## O₂Ru (space group P4₂/mnm), +3.38% [100]/[001] shear strain
GFN1-xTB (tight binding) results
energy relative to the unstrained structure: 2.785 meV atom⁻¹
shearing stress (τ): 2.474 GPa

## CdHgSSe₃Zn₂ (space group Cm), biaxially strained by -0.75% in the (001) plane
Stillinger-Weber (force field) results
energy relative to the unstrained structure: 0.882 meV atom⁻¹
⟨σ∥⟩ (tension positive): -0.768 GPa

## Co₄GeMn₃ (space group I4/mmm), +1.6% biaxial strain in (100), no Poisson relaxation
PET-OMat-S (machine-learned potential) results
energy relative to the unstrained structure: 8.673 meV atom⁻¹
⟨σ∥⟩ (tension positive): 7.203 GPa

## Bi₂Ca₄O (space group I4/mmm), +6.75% [001]/[110] shear strain
GGA-PBEsol results
energy relative to the unstrained structure: 9.129 meV atom⁻¹
shearing stress (τ): 1.716 GPa

## M-type LuO₄Ta, biaxially strained by -0.8% in the (001) plane
r²SCAN results
energy relative to the unstrained structure: 1.298 meV atom⁻¹
⟨σ∥⟩ (tension positive): -2.218 GPa

## InAlSb2 (space group P3m1), -0.75% biaxial strain in the (0001) plane
PET-OMat-S (machine-learned potential) results
energy relative to the unstrained structure: 1.087 meV atom⁻¹
⟨σ∥⟩ (tension positive): -0.711 GPa

## IrSiTa (space group F4̄3m), biaxially strained by -2.25% in the (001) plane
GGA-PBEsol results
energy relative to the unstrained structure: 15.80 meV atom⁻¹
⟨σ∥⟩ (tension positive): -6.549 GPa

## rutile GeO2 (space group P42/mnm), +4.5% shear strain between [001] and [100]
r²SCAN results
energy relative to the unstrained structure: 9.381 meV atom⁻¹
shearing stress (τ): 7.090 GPa

## chalcopyrite CuGaTe₂, [100] axis strained uniaxially by +3%
r²SCAN results
energy relative to the unstrained structure: 3.833 meV atom⁻¹
uniaxial stress (tension positive): 1.540 GPa

## NaLiSrSiO4 (space group I-4), -2% biaxial strain in the (001) plane
CHGNet 0.3.0+D3(BJ) (machine-learned potential) results
energy relative to the unstrained structure: 3.673 meV atom⁻¹
⟨σ∥⟩ (tension positive): -2.384 GPa

## Mg2ZnO3 (space group I4/mmm), +1.2% uniaxial strain along [110]
GGA-PBEsol results
energy relative to the unstrained structure: 0.811 meV atom⁻¹
uniaxial stress (tension positive): 2.422 GPa

## Hf₂N₂S (space group Immm), [010] axis strained uniaxially by -1.2%
PET-OMat-S (machine-learned potential) results
energy relative to the unstrained structure: 1.501 meV atom⁻¹
uniaxial stress (tension positive): -2.445 GPa

## zinc blende BP, +2% axial strain along [110] at fixed cross-section
WC results
energy relative to the unstrained structure: 5.180 meV atom⁻¹
uniaxial stress (tension positive): 7.590 GPa

## AsLiSn (space group R3̄m), biaxially strained by -2% in the (101̄0) plane
r²SCAN results
energy relative to the unstrained structure: 4.595 meV atom⁻¹
⟨σ∥⟩ (tension positive): -1.737 GPa

## Ge₂MgSrZn₂ (space group P3̄m1), -2.4% biaxial strain in (0001), no Poisson relaxation
PET-MAD-S 1.6 (machine-learned potential) results
energy relative to the unstrained structure: 13.29 meV atom⁻¹
⟨σ∥⟩ (tension positive): -4.573 GPa

## CsFH (space group C2/m), [100] axis strained uniaxially by +0.75%
GGA-PBEsol results
energy relative to the unstrained structure: 0.154 meV atom⁻¹
uniaxial stress (tension positive): 0.269 GPa

## CaO₄Sr₃ (space group Pm3̄m), +1% axial strain along [001] at fixed cross-section
GGA-PBEsol results
energy relative to the unstrained structure: 0.799 meV atom⁻¹
uniaxial stress (tension positive): 1.813 GPa

## wurtzite InP (space group P6₃mc), biaxially strained by -1.5% in the (101̄0) plane
optB88-vdW results
energy relative to the unstrained structure: 4.343 meV atom⁻¹
⟨σ∥⟩ (tension positive): -1.748 GPa

## rhombohedral perovskite AlLaO₃, [0001] axis strained uniaxially by +0.8%
MS1 results
energy relative to the unstrained structure: 0.713 meV atom⁻¹
uniaxial stress (tension positive): 2.916 GPa

## FeSi-type GeRu, biaxially strained by +0.75% in the (111) plane
PET-OMat-S (machine-learned potential) results
energy relative to the unstrained structure: 1.587 meV atom⁻¹
⟨σ∥⟩ (tension positive): 2.356 GPa

## Br₃CsPb (space group R3̄c), biaxially strained by +1.5% in the (0001) plane
GGA-PBEsol results
energy relative to the unstrained structure: 1.614 meV atom⁻¹
⟨σ∥⟩ (tension positive): 0.442 GPa

## cinnabar (HgS), -4.5% biaxial strain in (101̄0), no Poisson relaxation
r2SCAN+D3(BJ) results
remark: doubtful: two programs disagree under rev-vdW-DF2
energy relative to the unstrained structure: 23.84 meV atom⁻¹
⟨σ∥⟩ (tension positive): -4.051 GPa

## Li₂Se₄SnTh (space group P2/m), biaxially strained by -3% in the (001) plane
rVV10 results
energy relative to the unstrained structure: 11.18 meV atom⁻¹
⟨σ∥⟩ (tension positive): -2.393 GPa

## Cd2HfO4 (space group C2/m), +0.75% biaxial strain in the (001) plane
GGA-PBEsol results
energy relative to the unstrained structure: 0.628 meV atom⁻¹
⟨σ∥⟩ (tension positive): 0.980 GPa

## Ga₆In₂SSe₇ (space group P3m1), biaxially strained by +0.5% in the (0001) plane
r2SCAN+D3(BJ) results
energy relative to the unstrained structure: 0.447 meV atom⁻¹
⟨σ∥⟩ (tension positive): 0.561 GPa

## AgFPbSe (space group P4/nmm), biaxially strained by -1% in the (001) plane
r2SCAN+rVV10+SOC results
energy relative to the unstrained structure: 1.120 meV atom⁻¹
⟨σ∥⟩ (tension positive): -0.913 GPa

## AgO₄VZn (space group I4̄), biaxially strained by +0.8% in the (100) plane
r²SCAN results
energy relative to the unstrained structure: 0.421 meV atom⁻¹
⟨σ∥⟩ (tension positive): 0.552 GPa

## Cd4ZnS4Se (space group R3m), +3.6% biaxial strain in the (0001) plane
rev-vdW-DF2 results
energy relative to the unstrained structure: 18.36 meV atom⁻¹
⟨σ∥⟩ (tension positive): 3.130 GPa

## CsI₂ (space group C2/m), +2.25% [010]/[100] shear strain
GGA-PBEsol results
energy relative to the unstrained structure: 0.195 meV atom⁻¹
shearing stress (τ): 0.053 GPa

## Sb2SSeTe (space group P21/m), +3% biaxial strain in the (010) plane
r2SCAN+D3(BJ) results
energy relative to the unstrained structure: 4.845 meV atom⁻¹
⟨σ∥⟩ (tension positive): 0.737 GPa

## GaBP2 (space group P3m1), +2% uniaxial strain along [1-100]
PET-OMAD-S (machine-learned potential) results
energy relative to the unstrained structure: 2.871 meV atom⁻¹
uniaxial stress (tension positive): 3.009 GPa

## Hf2TiS5Se (space group Cm), +4.5% uniaxial strain along [100], other dimensions held
PET-OMAD-S+D3(BJ) (machine-learned potential) results
energy relative to the unstrained structure: 6.544 meV atom⁻¹
uniaxial stress (tension positive): 2.106 GPa